amorphous Al$_{2}$O$_{3}$ bearing F, in a rearranged configuration, recoil ejection of AlF2 from the surface, kick along the outward normal to the group AlF2 as a whole with ligands that it shared with its neighbours, which has 4 Al-O and 2 F-Al bonds to the surface and whose Al lies 2.99 Å below the highest atom, 1.11 nm² cell at 0 K, one trajectory after a recoil of 22.45 eV by r2SCAN molecular dynamics (remark: a learned potential made the glass) -> Δz(AlF$_{2}$, t = 6.69 fs) 0.54 angstrom, Δz(AlF$_{2}$, t = 13.68 fs) 1.06 angstrom, Δz(AlF$_{2}$, t = 20.86 fs) 1.54 angstrom, Δz(AlF$_{2}$, t = 29.38 fs) 2.07 angstrom, Δz(AlF$_{2}$, t = 37.49 fs) 2.54 angstrom, Δz(AlF$_{2}$, t = 47.6 fs) 3.07 angstrom